DFT results

* KNaBeGeBr<sub>6</sub> (R3), in the unit cell of KNaBeGeCl<sub>6</sub>: r²SCAN mean distance to the nearest neighbour 2.403 Å, mean distance from the Br site to its first shell of neighbours 2.273 Å